First-principles data

We ran r2SCAN on La2N2O3Sc2 (space group #8) and found that its mixing enthalpy with respect to C2/m La4N2O3 and C2/m Sc4N2O3 is 116.1 meV/atom.